PET-MAD-S 1.6 (machine-learned potential) predicts that SrRh2Zn in R-3m has a second-order elastic constant C44 of 13.50 GPa and a Poisson's ratio (Voigt–Reuss–Hill average) of 0.294. SevenNet-0 (machine-learned potential) predicts that Ti4Co3 in P63/m has a second-order elastic constant C44 of 25.99 GPa, a Poisson's ratio (Voigt–Reuss–Hill average) of 0.417, a polycrystalline longitudinal sound velocity of 4.930 km s⁻¹, a polycrystalline shear wave velocity of 1.857 km s⁻¹ and a ΘD (elastic) of 261.4 K. EAM (force field) gives CoCu2Al in R3m a second-order elastic constant C44 of 24.16 GPa, a Poisson's ratio (Voigt–Reuss–Hill average) of 0.352, a polycrystalline longitudinal sound velocity of 4.271 km s⁻¹, a polycrystalline shear wave velocity of 2.043 km s⁻¹ and a ΘD (elastic) of 292.5 K. PET-OMat-S (machine-learned potential) gives Ti8Al2C3N3 in P-3m1 a second-order elastic constant C44 of 130.5 GPa and a Poisson's ratio (Voigt–Reuss–Hill average) of 0.212. PET-OMat-S (machine-learned potential) predicts that CrIr2Zn in P4/mmm has a second-order elastic constant C44 of 113.7 GPa, a Poisson's ratio (Voigt–Reuss–Hill average) of 0.299, a polycrystalline longitudinal sound velocity of 4.941 km s⁻¹, a polycrystalline shear wave velocity of 2.644 km s⁻¹ and a ΘD (elastic) of 367.7 K. PET-MAD-S 1.6 (machine-learned potential) predicts that Sn5As4P in I4/mmm has a second-order elastic constant C44 of 28.08 GPa, a Poisson's ratio (Voigt–Reuss–Hill average) of 0.274, a polycrystalline longitudinal sound velocity of 4.230 km s⁻¹, a polycrystalline shear wave velocity of 2.362 km s⁻¹ and a ΘD (elastic) of 273.6 K. PET-MAD-S 1.6 (machine-learned potential) gives TiTaNbRu3 in P4mm a second-order elastic constant C44 of 75.38 GPa, a Poisson's ratio (Voigt–Reuss–Hill average) of 0.340, a polycrystalline longitudinal sound velocity of 4.882 km s⁻¹, a polycrystalline shear wave velocity of 2.403 km s⁻¹ and a ΘD (elastic) of 322.4 K. MACE-MPA-0 (machine-learned potential) predicts that chalcopyrite zinc germanium nitride has a second-order elastic constant C44 of 143.1 GPa, a Poisson's ratio (Voigt–Reuss–Hill average) of 0.265, a polycrystalline longitudinal sound velocity of 7.097 km s⁻¹, a polycrystalline shear wave velocity of 4.012 km s⁻¹ and a ΘD (elastic) of 583.5 K. PET-MAD-S 1.6 (machine-learned potential) predicts that Y3RhIn2Al3 in P-62m has a second-order elastic constant C44 of 72.33 GPa, a Poisson's ratio (Voigt–Reuss–Hill average) of 0.231, a polycrystalline longitudinal sound velocity of 5.023 km s⁻¹, a polycrystalline shear wave velocity of 2.972 km s⁻¹ and a ΘD (elastic) of 350.7 K. hybrid DFT (HSE06) predicts that Zr2V3Ir in R-3m has a second-order elastic constant C44 of 97.75 GPa and a Poisson's ratio (Voigt–Reuss–Hill average) of 0.311. DFT-PBEsol gives Rb2MgI4 in I4/mmm a second-order elastic constant C44 of 2.62 GPa, a Γ-point frequency of the computational cell's topmost phonon branch of 190.7 cm-1, a Poisson's ratio (Voigt–Reuss–Hill average) of 0.330, a polycrystalline longitudinal sound velocity of 2.327 km s⁻¹, a polycrystalline shear wave velocity of 1.173 km s⁻¹ and a ΘD (elastic) of 112.2 K. PET-OMAD-S (machine-learned potential) predicts that ordered Rb0.5K2.5P in P3m1 has a second-order elastic constant C44 of 5.31 GPa, a Poisson's ratio (Voigt–Reuss–Hill average) of 0.305, a polycrystalline longitudinal sound velocity of 3.273 km s⁻¹, a polycrystalline shear wave velocity of 1.733 km s⁻¹ and a ΘD (elastic) of 176.4 K.